Calculated properties

1. amorphous In-Ga-Zn oxide (In:Ga:Zn = 3:2:1), O atom (bonded to 2 In, 1 Ga and 1 Zn; 3.06 Å from the defect) at an O vacancy holding one H (charge -1; as H on metal; the missing O was bonded to 1 In, 2 Ga and 1 Zn; nearest metals Ga at 1.8 Å, Ga at 2.2 Å, In at 2.5 Å, Ga at 3.0 Å and Zn at 3.2 Å): HSE06 on r2SCAN geometries (remark: such values missed their lab check; a learned potential made the glass; it may ionize in a larger cell; metals trap two of the electrons, and in HSE06 such forms are almost never as stable as charge +1; includes a lasting rearrangement of the glass) ¹⁷O quadrupolar coupling constant C_Q 3.18 MHz
2. amorphous 10:1:1 indium-gallium-zinc oxide, O atom (bonded to 3 In; 2.44 Å from the defect) at an O vacancy (charge 0; the missing O was bonded to 2 In, 1 Ga and 1 Zn; nearest metals In at 1.4 Å, Ga at 1.7 Å, In at 2.5 Å, Zn at 2.6 Å and In at 3.5 Å): r²SCAN (remark: such values missed their lab check; a learned potential made the glass) ¹⁷O quadrupolar coupling constant C_Q 4.73 MHz, quadrupolar asymmetry 0.78